Calculated properties

When ZnO:Cd (P63mc, [Cd] = 1.2×10²¹ cm⁻³, 2.78% of Zn sites) (neutral dopants on a regular lattice, r2SCAN cell of the dopant-free crystal, SOC off) is calculated with TASK on r2SCAN geometries (remark: the same calculation in HSE06 missed its lab check), the theoretical bandgap shift upon doping, measured between the host-like band edges is -0.060 eV. When InAs (F-43m) with S on 1.56% of the As sites (2.8×10²⁰ cm⁻³) (periodic array of neutral dopants, at the undoped r2SCAN+rVV10 lattice, no spin-orbit coupling) is calculated with r2SCAN (remark: the same calculation in HSE06 missed its lab check), the theoretical bandgap shift upon doping, measured between the host-like band edges is -0.023 eV.